First-principles data

Ta(110) surface (Im-3m), slab thickness = 7.0 Å; PBE; surface formation energy: 2.36 J m-2 [experimental value: Ta (Im-3m): mean surface energy 2.5 J/m² (solid-vapor, at the melting point)]
NbMo(010) surface (Cmmm), slab thickness = 13.6 Å; LDA (remark: doubtful: it includes the strain energy of another functional's geometry); surface formation energy: 2.80 J m-2
α-NaFeO2(11-20) surface (R-3m), slab thickness = 6.1 Å; r2SCAN (remark: not the ground state); total magnetic moment per atom: 0.75 Bohr magnetons per atom
PbSiC2 (P3m1), Ga incorporated on the Si sublattice (site 2 of 3), 1/9 substitution; PBE; calculated maximum bandgap in the neighbourhood of the Fermi energy: 0.639 eV; calculated highest occupied to lowest unoccupied eigenvalue gap: 0.000 eV
GdPt3 (Pm-3m), (111) surface, 7.1 Å film; r2SCAN; work function: 4.37 eV
LaSc2BiO6 (R3), neutral O vacancy (3-fold site), 30-atom cell, from the pure elements; PBEsol; defect formation enthalpy ΔHf: 4.99 eV
PdTa2S3Se3 (Cm), neutral S vacancy (site 3 of 3), 27-atom cell, from the pure elements; r2SCAN+D3(BJ); defect formation enthalpy ΔHf: 2.75 eV
YAlO3(11-20) surface (R-3c), slab thickness = 8.0 Å; PBEsol; valence band maximum below the vacuum level: 6.47 eV
Zn4Sn2SiGeN8 (P1); r2SCAN; mean atomic volume: 12.1 Å³ per atom
NbSe2 (P6_3/mmc), two-dimensional crystal, layer count 2; PBE+D3(BJ); nearest-neighbor distance averaged over all atoms: 2.593 Å; thickness between the outermost atoms: 9.459 Å; average spacing between neighboring layers: 6.088 Å
TiZrPTe2, neutral Te-on-P antisite in a sheet, 35-atom cell; PBE (remark: doubtful); work function: 4.98 eV
MoRu(11-20) surface (P-6m2), slab thickness = 6.8 Å; PBE; work function: 4.21 eV
InGaS2 (R3m), two-dimensional crystal, 1-layer; HSE06@PBE (remark: doubtful); electron affinity (EA): 4.25 eV
BaZn2Ga2(100) surface (P4/nmm), slab thickness = 9.0 Å; PET-OMat-S (machine-learned potential); surface formation energy: 0.62 J m-2
PtPdSi2(100) surface (Pmn2_1), slab thickness = 3.5 Å; PBEsol; nearest-neighbor distance averaged over all atoms: 2.407 Å; film thickness t from the outermost nuclear positions: 2.546 Å; minimum atomic pair distance r_min: 2.407 Å
SiGe(100) surface (I-4m2), hydrogen-terminated film, 7.8 Å thick; PBE; electron affinity (EA): 3.45 eV
GeSi2N4 (Pm), O incorporated on the N sublattice (site 5 of 8), 1/16 substitution; PBE; lattice parameter a: 7.820 Å; length of lattice vector b: 2.982 Å; c-axis lattice parameter: 7.876 Å; average of the 3 shortest interatomic distances from the doping site: 1.886 Å; relative variation of the volume per atom: 1.315 %
antiperovskite Ca3SnO (Pm-3m), H incorporated on the O sublattice, 1/7 substitution; SevenNet-0 (machine-learned potential); substitution energy: 5.10 eV
WMoSi4 (P2), neutral Mo vacancy (site 2 of 2), 36-atom supercell, referenced to the pure elements; PET-MAD-S 1.6 (machine-learned potential); defect formation enthalpy ΔHf: 2.72 eV
Ge3N4 (P31c), O substituting for N (site 3 of 4), 1 in 16; r2SCAN; lattice parameter a: 8.271 Å; c-axis lattice parameter: 5.988 Å; average of the 3 shortest interatomic distances from the doping site: 1.915 Å; relative variation of the volume per atom: 1.847 %
GeSiO4(010) surface (Cmmm), slab thickness = 9.2 Å; PBE0@PBE; electron affinity (EA): 4.59 eV
MnFe2Co (P3m1); MEAM (force field); GH: 51.52 GPa; E_VRH: 140.8 GPa; elastic stiffness c11: 247.9 GPa; elastic stiffness c12: 146.5 GPa; elastic stiffness c13: 126.7 GPa; elastic stiffness c33: 286.0 GPa
alpha-cristobalite SiO2(001) surface (P4_12_12), slab thickness = 5.3 Å; HSE06@PBE; valence band maximum below the vacuum level: 9.36 eV [experimental value: SiO2 (amorphous): ionisation energy 9.4 eV]
GaSc2AlN4 (Pm); PBE; average distance from Al to its 4 nearest neighbors: 1.936 Å; average distance from Sc to its 4 nearest neighbors: 2.102 Å